{"formula": "amorphous InGaZnO4", "case": "Zn atom (bonded to 5 O; 3.51 Å from the defect) at an O vacancy (charge +2; the missing O was bonded to 1 In, 2 Ga and 1 Zn; nearest metals Ga at 2.3 Å, In at 2.4 Å, Ga at 2.5 Å, Ga at 2.8 Å and Zn at 2.9 Å)", "xc": "r2SCAN meta-GGA", "remark": "such values missed their lab check; a learned potential made the glass; the sign means little, as η is near 1", "electric quadrupole interaction constant C_Q(⁶⁷Zn) [MHz]": 19.7, "electric-field-gradient (EFG) asymmetry η": 0.90}